Computed values

When thermal ALD of TiSi2 on Si-terminated C54-TiSi2(111) from TiCpCl3, then SiCl4, then H2 (doses: 10 Pa for 2 s then 100 Pa for 10 s then 100 Pa for 10 s, with 5 s purges) is calculated with a mean-field microkinetic model on rev-vdW-DF2 (worse than guessing on published processes) (remark: this model missed its lab check; the model has no sink for the precursor's carbon, so any that stays limits growth; saturation is unsure, as dense layers rebuild the surface; no growth of TiSi2, with solid TiC favoured; that may be false, as this functional puts deposition too far uphill; not yet steady), the net number of Si atoms deposited per unit area per cycle at 200 °C is 0.0052 atoms/nm², the net number of Ti atoms deposited per unit area per cycle at 200 °C is 0.00 atoms/nm², the net number of Si atoms deposited per unit area per cycle at 300 °C is 0.0080 atoms/nm² and the net number of Ti atoms deposited per unit area per cycle at 300 °C is 0.00 atoms/nm².

We ran a mean-field microkinetic model on RPBE//rev-vdW-DF2 (worse than guessing on published processes) on thermal ALD of TaSi2 on Si-terminated TaSi2(10-12) from TaCp(CO)4, then SiHCl3, then H2 (doses: 10 Pa for 2 s then 100 Pa for 10 s then 100 Pa for 10 s, with 5 s purges) (remark: this model missed its lab check; the model has no sink for the precursor's carbon, so any that stays limits growth; saturation is unsure, as dense layers rebuild the surface; no growth of TaSi2; that may be false, as this functional puts deposition too far uphill) and found that its net number of Si atoms deposited per unit area per cycle at 100 °C is 0.00 atoms/nm², its net number of Ta atoms deposited per unit area per cycle at 100 °C is 0.00 atoms/nm², its net number of Si atoms deposited per unit area per cycle at 200 °C is 0.00 atoms/nm², its net number of Ta atoms deposited per unit area per cycle at 200 °C is 0.00 atoms/nm², its net number of Si atoms deposited per unit area per cycle at 300 °C is 0.00 atoms/nm² and its net number of Ta atoms deposited per unit area per cycle at 300 °C is 0.00 atoms/nm².